{"compound": "TlAsS2", "space_group": "P21/c", "method": "optB88-vdW", "enthalpy of formation [eV per atom]": -0.32}
{"compound": "1T-zirconium(IV) selenide", "method": "HSEsol", "remark": "the highest of several in any direction", "wavenumber of the LO mode at the zone centre [1/cm]": 274}
{"compound": "orthorhombic YCu2", "space_group": "Imma", "method": "revTPSS", "enthalpy of formation [eV per atom]": -0.21}
{"compound": "orthorhombic terbium manganite", "method": "r2SCAN meta-GGA", "remark": "in its own antiferromagnetic order; 4f moments left out", "net magnetic moment μ [μB/atom]": 0.00}